According to r²SCAN+rVV10, rhombohedral intermetallic Ir3AuBi8 (R-3) has an elastic constant C11 of 126 GPa, an elastic constant C12 of 66.3 GPa, an elastic constant C13 of 84.7 GPa, an elastic constant C33 of 136 GPa, an elastic constant C44 of 30.2 GPa and an elastic constant C14 of 8.1 GPa.
According to r²SCAN+rVV10, Sn6Te3SeS2 (C2/m) has an elastic constant C44 of 46.7 GPa, an elastic constant C55 of 46.0 GPa, an elastic constant C66 of 29.9 GPa, an elastic constant C15 of -16.0 GPa, an elastic constant C25 of 23.2 GPa and an elastic constant C35 of 3.4 GPa.
According to r²SCAN+U, monoclinic TlMnF4·H2O (C2/c) has an elastic constant C11 of 66.2 GPa, an elastic constant C12 of 29.2 GPa, an elastic constant C13 of 19.2 GPa, an elastic constant C22 of 35.7 GPa, an elastic constant C23 of 18.5 GPa and an elastic constant C33 of 42.1 GPa.
According to r²SCAN+rVV10, Hf3ZrSe8 (R-3m) has an elastic constant C11 of 121 GPa, an elastic constant C12 of 24.8 GPa, an elastic constant C13 of 9.0 GPa, an elastic constant C33 of 33.8 GPa, an elastic constant C44 of 4.4 GPa and an elastic constant C14 of 1.1 GPa.
According to r²SCAN+rVV10, monoclinic Ag2SiSe3 (Cc) has an elastic constant C11 of 45.5 GPa, an elastic constant C12 of 24.0 GPa, an elastic constant C13 of 21.2 GPa, an elastic constant C22 of 94.7 GPa, an elastic constant C23 of 46.0 GPa and an elastic constant C33 of 85.0 GPa.
At the r²SCAN+rVV10 level, monoclinic PtTeSe4 (C2/m) shows an elastic constant C44 of 22.1 GPa, an elastic constant C55 of 10.8 GPa, an elastic constant C66 of 9.0 GPa, an elastic constant C15 of -1.5 GPa, an elastic constant C25 of -1.3 GPa and an elastic constant C35 of -5.2 GPa.
At the DFT (r2SCAN) level, tetragonal iron cobalt boride (Fe2CoB2) (P4/mbm) shows an elastic constant C11 of 440 GPa, an elastic constant C12 of 153 GPa, an elastic constant C13 of 167 GPa, an elastic constant C33 of 349 GPa, an elastic constant C44 of 204 GPa and an elastic constant C66 of 153 GPa.
At the DFT (r2SCAN) level, orthorhombic CsPO2F2 (cesium difluorophosphate) (Pnma) shows an elastic constant C44 of 6.9 GPa, an elastic constant C55 of 5.0 GPa and an elastic constant C66 of 8.8 GPa.
According to r²SCAN+rVV10, monoclinic Na4GeSe4·14H2O (C2) has an elastic constant C11 of 33.9 GPa, an elastic constant C12 of 16.4 GPa, an elastic constant C13 of 18.0 GPa, an elastic constant C22 of 37.1 GPa, an elastic constant C23 of 15.7 GPa and an elastic constant C33 of 34.0 GPa.
According to r²SCAN+rVV10, triclinic C20H38N2O8 (P-1) has an elastic constant C11 of 25.2 GPa, an elastic constant C12 of 7.3 GPa, an elastic constant C13 of 10.2 GPa, an elastic constant C22 of 21.1 GPa, an elastic constant C23 of 9.5 GPa and an elastic constant C33 of 22.1 GPa.
At the DFT (r2SCAN) level, orthorhombic strontium rhodium germanide (Sr2Rh5Ge4) (Fmmm) shows an elastic constant C44 of 47.6 GPa, an elastic constant C55 of 75.7 GPa and an elastic constant C66 of 46.7 GPa.
At the DFT (r2SCAN) level, Cu7Ag (P4/mmm) shows an elastic constant C11 of 229 GPa, an elastic constant C12 of 89.6 GPa, an elastic constant C13 of 139 GPa, an elastic constant C33 of 181 GPa, an elastic constant C44 of 83.7 GPa and an elastic constant C66 of 30.5 GPa.
At the DFT (r2SCAN) level, LaAl (Cmcm) shows an elastic constant C44 of 39.8 GPa, an elastic constant C55 of 28.4 GPa and an elastic constant C66 of 31.4 GPa.
At the DFT (r2SCAN) level, monoclinic intermetallic Ba2Mg3Ga2 (C2/m) shows an elastic constant C44 of 15.7 GPa, an elastic constant C55 of 23.2 GPa, an elastic constant C66 of 11.1 GPa, an elastic constant C15 of -12.4 GPa, an elastic constant C25 of 8.5 GPa and an elastic constant C35 of -3.3 GPa.
At the r²SCAN+U level, orthorhombic K2MnO4 (potassium manganate(VI)) (Pnma) shows an elastic constant C11 of 65.3 GPa, an elastic constant C12 of 21.5 GPa, an elastic constant C13 of 19.2 GPa, an elastic constant C22 of 48.3 GPa, an elastic constant C23 of 17.4 GPa and an elastic constant C33 of 52.2 GPa.
According to DFT (r2SCAN), hexagonal ordered Hf0.5Zr0.5As0.5P0.5 (P-6m2) has an elastic constant C11 of 215 GPa, an elastic constant C12 of 91.9 GPa, an elastic constant C13 of 99.4 GPa, an elastic constant C33 of 250 GPa and an elastic constant C44 of 127 GPa.
According to r²SCAN+rVV10, triclinic C16H4N4Cl4 (P-1) has an elastic constant C45 of 4.0 GPa, an elastic constant C46 of 5.5 GPa and an elastic constant C56 of 0.3 GPa.
According to DFT (r2SCAN), Sr2PdGa7 (P-4m2) has an elastic constant C11 of 99.4 GPa, an elastic constant C12 of 34.5 GPa, an elastic constant C13 of 48.7 GPa, an elastic constant C33 of 110 GPa, an elastic constant C44 of 15.7 GPa and an elastic constant C66 of 29.6 GPa.
According to r²SCAN+rVV10, Si2NCl5 (P21/c) has an elastic constant C44 of 4.2 GPa, an elastic constant C55 of 4.5 GPa, an elastic constant C66 of 4.8 GPa, an elastic constant C15 of -2.0 GPa, an elastic constant C25 of -0.6 GPa and an elastic constant C35 of 4.4 GPa.
According to r²SCAN+rVV10, Sr2ZnP2 (Ibam) has an elastic constant C44 of 26.3 GPa, an elastic constant C55 of 34.7 GPa and an elastic constant C66 of 33.0 GPa.
According to r²SCAN+U+rVV10, Tl3CoCl5 (I4/mcm) has an elastic constant C11 of 34.7 GPa, an elastic constant C12 of 14.9 GPa, an elastic constant C13 of 21.6 GPa, an elastic constant C33 of 34.9 GPa, an elastic constant C44 of 15.9 GPa and an elastic constant C66 of 10.6 GPa.
At the DFT (r2SCAN) level, monoclinic intermetallic Ti6Ir5Pd (C2/m) shows an elastic constant C46 of 16.0 GPa.
At the DFT (r2SCAN) level, tetragonal intermetallic YMnPt6 (P4/mmm) shows an elastic constant C11 of 274 GPa, an elastic constant C12 of 166 GPa, an elastic constant C13 of 164 GPa, an elastic constant C33 of 280 GPa, an elastic constant C44 of 95.9 GPa and an elastic constant C66 of 91.5 GPa.
At the r²SCAN+rVV10 level, monoclinic C12H10Li2N4O10 (P21/m) shows an elastic constant C46 of -16.1 GPa.
At the DFT (r2SCAN) level, MgZn2-type Na2Ba shows an elastic constant C11 of 14.8 GPa, an elastic constant C12 of 6.5 GPa, an elastic constant C13 of 4.1 GPa, an elastic constant C33 of 15.9 GPa and an elastic constant C44 of 5.0 GPa.
According to DFT (r2SCAN), tetragonal intermetallic YPd2Pt (P4/mmm) has an elastic constant C11 of 213 GPa, an elastic constant C12 of 137 GPa, an elastic constant C13 of 116 GPa, an elastic constant C33 of 210 GPa, an elastic constant C44 of 78.3 GPa and an elastic constant C66 of 83.2 GPa.
At the r²SCAN+U level, triclinic magnesium vanadium oxide (MgV4O10) (P-1) shows an elastic constant C44 of 44.9 GPa, an elastic constant C55 of 20.8 GPa, an elastic constant C66 of 16.2 GPa, an elastic constant C14 of -0.5 GPa, an elastic constant C15 of -13.2 GPa and an elastic constant C16 of -6.9 GPa.
According to DFT (r2SCAN), CrFeGe2 (P21) has an elastic constant C44 of 77.5 GPa, an elastic constant C55 of 80.0 GPa, an elastic constant C66 of 85.2 GPa, an elastic constant C15 of 7.4 GPa, an elastic constant C25 of 6.4 GPa and an elastic constant C35 of -2.8 GPa.
According to DFT (r2SCAN), tetragonal CeB4 (cerium tetraboride) (P4/mbm) has an elastic constant C11 of 454 GPa, an elastic constant C12 of 58.5 GPa, an elastic constant C13 of 35.4 GPa, an elastic constant C33 of 454 GPa, an elastic constant C44 of 153 GPa and an elastic constant C66 of 171 GPa.
According to DFT (r2SCAN), orthorhombic intermetallic Cu3Au3Al2 (Pmmm) has an elastic constant C44 of 71.3 GPa, an elastic constant C55 of 72.1 GPa and an elastic constant C66 of 26.8 GPa.
At the DFT (r2SCAN) level, monoclinic magnesium titanium vanadium sulfide (Mg2Ti3VS8) (Cm) shows an elastic constant C44 of 24.1 GPa, an elastic constant C55 of 24.1 GPa, an elastic constant C66 of 34.4 GPa, an elastic constant C15 of -11.1 GPa, an elastic constant C25 of 9.1 GPa and an elastic constant C35 of -1.8 GPa.
According to DFT (r2SCAN), hexagonal intermetallic MgAu4Al2 (P63/mmc) has an elastic constant C11 of 158 GPa, an elastic constant C12 of 124 GPa, an elastic constant C13 of 85.5 GPa, an elastic constant C33 of 208 GPa and an elastic constant C44 of 23.2 GPa.